At the r2SCAN meta-GGA level, ZrNb2SiC4 (P3m1) shows a density of states within about 0.2 eV of the Fermi level of 0.185 states/eV per atom.
At the DFT (PBEsol) level, MoW3Nb (Fmm2) (at 4 GPa) shows a density of states within about 0.2 eV of the Fermi level of 0.444 states/eV per atom.
At the DFT (PBEsol) level, NiMn5 (Amm2) (+3% uniaxial strain along [010], other dimensions held) shows a density of states within about 0.2 eV of the Fermi level of 1.335 states/eV per atom, an energy relative to the unstrained cell of 12.75 meV/atom and a uniaxial stress, positive in tension of 12.54 GPa.
According to LAK, CuNi7N2 (P4/mmm) (on the lattice of Mn7CuN2) has a density of states within about 0.2 eV of the Fermi level of 1.087 states/eV per atom, a spin polarisation near the Fermi level of -75.56 % and a largest spin moment on one atom of 1.046 μB.
At the MGGAC level, Fe2CrCSn (P4/mmm) (+2% biaxial strain in the (001) plane) shows a density of states within about 0.2 eV of the Fermi level of 0.696 states/eV per atom, a spin polarisation near the Fermi level of -40.41 % and a largest spin moment on one atom of 2.145 μB.
According to r²SCAN-L, In2Rh4HfSi (P4/mmm) (+2% biaxial strain in the (001) plane, other dimensions held) has a density of states within about 0.2 eV of the Fermi level of 0.544 states/eV per atom.
At the DFT (PBEsol) level, Ca2PdGa3Al4 (P-4m2) shows a density of states within about 0.2 eV of the Fermi level of 0.334 states/eV per atom, a shear modulus (Hill average) of 29.50 GPa, a Young's modulus (Hill average) of 77.75 GPa, an elastic constant C11 of 101.6 GPa, an elastic constant C12 of 49.23 GPa and an elastic constant C13 of 52.07 GPa.
At the DFT (PBEsol) level, Tm3PbB (Pm-3m) (on the lattice of Tm3PbC) shows a density of states within about 0.2 eV of the Fermi level of 4.684 states/eV per atom, a spin polarisation near the Fermi level of -83.99 % and a largest spin moment on one atom of 1.450 μB.
According to DFT (PBEsol), Al5Co2Ta (I4/mmm) (at 6 GPa) has a density of states within about 0.2 eV of the Fermi level of 0.189 states/eV per atom.
According to HSE06 hybrid DFT, Cr3N2 (R-3c) has a density of states within about 0.2 eV of the Fermi level of 0.531 states/eV per atom.
According to r2SCAN meta-GGA, WAg2Ni2 (C2/m) (-2% biaxial strain in the (001) plane) has a density of states within about 0.2 eV of the Fermi level of 0.408 states/eV per atom.
At the r2SCAN meta-GGA level, TiCrF5 (Immm) shows a density of states within about 0.2 eV of the Fermi level of 0.135 states/eV per atom, a spin polarisation near the Fermi level of 100 % and a largest spin moment on one atom of 3.327 μB.